{"compound": "amorphous In-Ga-Zn oxide (In:Ga:Zn = 2:1:3)", "system": "O atom (bonded to 2 In and 2 Zn; 2.68 Å from the defect) at an O vacancy holding two H (charge 0; as two H on metals; the missing O was bonded to 1 Ga and 3 Zn; nearest metals Zn at 1.9 Å, Zn at 2.0 Å, Zn at 2.5 Å, Ga at 3.2 Å and Zn at 3.3 Å)", "method": "r2SCAN", "remark": "not checked against measurements; a learned potential made the glass; with the core hole its sign may differ", "initial-state O 1s core-level binding energy shift relative to the O average in the defect-free film [eV]": -0.48, "O 1s binding energy shift in the initial-state approximation, relative to the same atom without the defect [eV]": -0.14}
{"compound": "amorphous In-Ga-Zn oxide (In:Ga:Zn = 3:2:1)", "system": "O atom (neighbours Ga at 1.82 Å (which has 4 O), Ga at 1.88 Å (5 O), In at 2.10 Å (6 O); 3.42 Å from the defect) at an O vacancy holding two H (charge 0; as two H on metals; the missing O was bonded to 3 In and 1 Ga; nearest metals In at 2.1 Å, Ga at 2.2 Å, In at 2.4 Å, In at 2.4 Å and Ga at 3.7 Å)", "method": "r2SCAN", "remark": "not checked against measurements; a learned potential made the glass; with the core hole its sign may differ", "initial-state O 1s core-level binding energy shift relative to the O average in the defect-free film [eV]": -1.11, "O 1s binding energy shift in the initial-state approximation, relative to the same atom without the defect [eV]": -0.52}
{"compound": "amorphous indium gallium zinc oxide with an atomic ratio of In:Ga:Zn = 5:1:6", "system": "O atom (bonded to 1 Ga and 3 Zn; 3.06 Å from the defect) at an O vacancy with one H 2.7 Å away (charge -1; as H on metal; the missing O was bonded to 1 In, 1 Ga and 1 Zn; the metals nearest to the vacant site are Ga at 1.6 Å, Zn at 1.7 Å, In at 2.3 Å, Zn at 3.2 Å and Zn at 3.7 Å)", "method": "r2SCAN", "remark": "not checked against measurements; a learned potential made the glass; it may ionize in a larger cell; metals trap two of the electrons, and in HSE06 such forms are almost never as stable as charge +1; without the cell's charged background, about 0.2 eV higher per unit of positive charge; with the core hole its sign may differ", "initial-state O 1s core-level binding energy shift relative to the O average in the defect-free film [eV]": 0.36, "O 1s binding energy shift in the initial-state approximation, relative to the same atom without the defect [eV]": -0.42}
{"compound": "amorphous InZnO_x (In/Zn = 2/1)", "system": "O atom (bonded to 2 In and 1 Zn; to 3 In and 1 Zn without the defect; 2.78 Å from the defect) at an O vacancy (charge +2; the missing O was bonded to 1 In and 3 Zn; nearest metals Zn at 1.8 Å, Zn at 2.0 Å, In at 2.7 Å, Zn at 2.7 Å and In at 3.3 Å)", "method": "r2SCAN", "remark": "not checked against measurements; a learned potential made the glass; without the cell's charged background, about 0.2 eV higher per unit of positive charge; with the core hole its sign may differ", "initial-state O 1s core-level binding energy shift relative to the O average in the defect-free film [eV]": -0.30, "O 1s binding energy shift in the initial-state approximation, relative to the same atom without the defect [eV]": -0.09}
{"compound": "amorphous In-Zn oxide (In:Zn = 1:1)", "system": "O atom (bonded to 3 In; to 3 In and 1 Zn without the defect; 2.60 Å from the defect) at an O vacancy (charge 0; the missing O was bonded to 1 In and 2 Zn; nearest metals In at 1.2 Å, Zn at 1.8 Å, Zn at 1.8 Å, In at 3.4 Å and Zn at 3.5 Å)", "method": "r2SCAN", "remark": "not checked against measurements; a learned potential made the glass; with the core hole its sign may differ", "initial-state O 1s core-level binding energy shift relative to the O average in the defect-free film [eV]": -0.22, "O 1s binding energy shift in the initial-state approximation, relative to the same atom without the defect [eV]": -0.28}
{"compound": "amorphous indium gallium zinc oxide with an atomic ratio of In:Ga:Zn = 1:4:1", "system": "O atom (bonded to 3 Ga; 2.36 Å from the defect) at an O vacancy holding two H (charge +2; as one H on metal and a hydroxyl; the missing O was bonded to 3 Ga and 1 Zn; nearest metals Ga at 1.8 Å, Ga at 2.0 Å, Ga at 2.4 Å, Zn at 2.7 Å and Ga at 3.5 Å)", "method": "r2SCAN", "remark": "not checked against measurements; a learned potential made the glass; without the cell's charged background, about 0.2 eV higher per unit of positive charge; with the core hole its sign may differ", "initial-state O 1s core-level binding energy shift relative to the O average in the defect-free film [eV]": 0.95, "O 1s binding energy shift in the initial-state approximation, relative to the same atom without the defect [eV]": 1.09}
{"compound": "amorphous In-Ga oxide (In:Ga = 1:5)", "system": "O atom (bonded to 1 In and 2 Ga; 3.93 Å from the defect) at an O vacancy (charge 0; the missing O was bonded to 1 In and 2 Ga; nearest metals Ga at 1.4 Å, In at 2.0 Å, Ga at 2.7 Å, Ga at 2.9 Å and Ga at 3.3 Å)", "method": "r2SCAN", "remark": "not checked against measurements; a learned potential made the glass; with the core hole its sign may differ", "initial-state O 1s core-level binding energy shift relative to the O average in the defect-free film [eV]": -0.30, "O 1s binding energy shift in the initial-state approximation, relative to the same atom without the defect [eV]": -0.02}
{"compound": "amorphous InGaO_x (In/Ga = 1/2)", "system": "O atom (bonded to 1 In and 2 Ga; 3.14 Å from the defect) at an O vacancy holding one H (charge -1; as H on metal; the missing O was bonded to 1 In and 3 Ga; nearest metals Ga at 1.4 Å, Ga at 2.0 Å, Ga at 2.3 Å, In at 3.1 Å and Ga at 3.3 Å)", "method": "r2SCAN", "remark": "not checked against measurements; a learned potential made the glass; metals trap two of the electrons, and in HSE06 such forms are almost never as stable as charge +1; without the cell's charged background, about 0.2 eV higher per unit of positive charge; with the core hole its sign may differ", "initial-state O 1s core-level binding energy shift relative to the O average in the defect-free film [eV]": 0.07, "O 1s binding energy shift in the initial-state approximation, relative to the same atom without the defect [eV]": 0.24}
{"compound": "amorphous GaZnO_x (Ga/Zn = 2/1)", "system": "O atom (bonded to 3 Ga; 3.51 Å from the defect) at an O vacancy (charge 0; the missing O was bonded to 2 Ga and 1 Zn; nearest metals Ga at 1.4 Å, Ga at 1.7 Å, Zn at 2.3 Å, Ga at 3.1 Å and Ga at 3.1 Å)", "method": "r2SCAN", "remark": "not checked against measurements; a learned potential made the glass; with the core hole its sign may differ", "initial-state O 1s core-level binding energy shift relative to the O average in the defect-free film [eV]": 0.62, "O 1s binding energy shift in the initial-state approximation, relative to the same atom without the defect [eV]": 0.04}
{"compound": "amorphous GaZnO_x (Ga/Zn = 1/2)", "system": "O atom (bonded to 1 Ga and 3 Zn; 3.07 Å from the defect) at an O vacancy (charge +2; the missing O was bonded to 1 Ga and 2 Zn; nearest metals Zn at 2.1 Å, Zn at 2.1 Å, Ga at 2.5 Å, Zn at 2.9 Å and Zn at 3.3 Å)", "method": "r2SCAN", "remark": "not checked against measurements; a learned potential made the glass; includes a lasting rearrangement of the glass; without the cell's charged background, about 0.2 eV higher per unit of positive charge; with the core hole its sign may differ", "initial-state O 1s core-level binding energy shift relative to the O average in the defect-free film [eV]": 0.86, "O 1s binding energy shift in the initial-state approximation, relative to the same atom without the defect [eV]": 0.23}
{"compound": "amorphous InZnO_x (In/Zn = 1/3)", "system": "O atom (bonded to 1 In and 3 Zn; 2.64 Å from the defect) at an O vacancy holding two H (charge +2; as one H on metal and a hydroxyl; the missing O was bonded to 1 In and 3 Zn; nearest metals In at 1.9 Å, Zn at 2.2 Å, Zn at 2.2 Å, Zn at 2.3 Å and In at 3.3 Å)", "method": "r2SCAN", "remark": "not checked against measurements; a learned potential made the glass; without the cell's charged background, about 0.2 eV higher per unit of positive charge; with the core hole its sign may differ", "initial-state O 1s core-level binding energy shift relative to the O average in the defect-free film [eV]": 0.09, "O 1s binding energy shift in the initial-state approximation, relative to the same atom without the defect [eV]": -0.34}
{"compound": "amorphous In-Zn oxide (In:Zn = 1:5)", "system": "O atom (bonded to 4 Zn; 2.67 Å from the defect) at an O vacancy (charge +2; the missing O was bonded to 4 Zn; nearest metals Zn at 1.9 Å, Zn at 1.9 Å, Zn at 2.1 Å, Zn at 2.3 Å and Zn at 3.4 Å)", "method": "r2SCAN", "remark": "not checked against measurements; a learned potential made the glass; includes a lasting rearrangement of the glass; without the cell's charged background, about 0.2 eV higher per unit of positive charge; with the core hole its sign may differ", "initial-state O 1s core-level binding energy shift relative to the O average in the defect-free film [eV]": -0.06, "O 1s binding energy shift in the initial-state approximation, relative to the same atom without the defect [eV]": 0.34}
{"compound": "amorphous indium gallium zinc oxide with an atomic ratio of In:Ga:Zn = 1:3:2", "system": "O atom (bonded to 2 In and 1 Ga; 3.89 Å from the defect) at interstitial H (charge +1; as a hydroxyl; nearest metals Zn at 2.3 Å, In at 2.6 Å, Ga at 2.8 Å, Zn at 2.9 Å and Ga at 2.9 Å)", "method": "r2SCAN", "remark": "not checked against measurements; a learned potential made the glass; includes a lasting rearrangement of the glass; without the cell's charged background, about 0.2 eV higher per unit of positive charge; with the core hole its sign may differ", "initial-state O 1s core-level binding energy shift relative to the O average in the defect-free film [eV]": 0.20, "O 1s binding energy shift in the initial-state approximation, relative to the same atom without the defect [eV]": 0.01}
{"compound": "amorphous In-Ga-Zn oxide (In:Ga:Zn = 1:2:1)", "system": "O atom (bonded to 1 In, 1 Ga and 2 Zn; 3.15 Å from the defect) at an O vacancy (charge 0; the missing O was bonded to 1 In and 2 Ga; nearest metals Ga at 1.5 Å, Ga at 1.8 Å, In at 2.9 Å, In at 2.9 Å and Zn at 3.2 Å)", "method": "r2SCAN", "remark": "not checked against measurements; a learned potential made the glass; with the core hole its sign may differ", "initial-state O 1s core-level binding energy shift relative to the O average in the defect-free film [eV]": -0.11, "O 1s binding energy shift in the initial-state approximation, relative to the same atom without the defect [eV]": -0.20}
{"compound": "amorphous indium gallium zinc oxide with an atomic ratio of In:Ga:Zn = 1:3:6", "system": "O atom (bonded to 2 Ga and 2 Zn; 3.70 Å from the defect) at an O vacancy (charge +2; the missing O was bonded to 1 Ga and 3 Zn; nearest metals Zn at 2.0 Å, Zn at 2.5 Å, Zn at 2.8 Å, Zn at 2.8 Å and Ga at 3.0 Å)", "method": "r2SCAN", "remark": "not checked against measurements; a learned potential made the glass; includes a lasting rearrangement of the glass; without the cell's charged background, about 0.2 eV higher per unit of positive charge; with the core hole its sign may differ", "initial-state O 1s core-level binding energy shift relative to the O average in the defect-free film [eV]": 0.39, "O 1s binding energy shift in the initial-state approximation, relative to the same atom without the defect [eV]": -0.33}
{"compound": "amorphous indium gallium zinc oxide with an atomic ratio of In:Ga:Zn = 10:1:1", "system": "O atom (bonded to 3 In; 2.13 Å from the defect) at interstitial H (charge +1; as a hydroxyl; nearest metals In at 2.5 Å, In at 2.6 Å, In at 2.6 Å, In at 2.8 Å and In at 3.1 Å)", "method": "r2SCAN", "remark": "not checked against measurements; a learned potential made the glass; includes a lasting rearrangement of the glass; without the cell's charged background, about 0.2 eV higher per unit of positive charge; with the core hole its sign may differ", "initial-state O 1s core-level binding energy shift relative to the O average in the defect-free film [eV]": -0.14, "O 1s binding energy shift in the initial-state approximation, relative to the same atom without the defect [eV]": 0.13}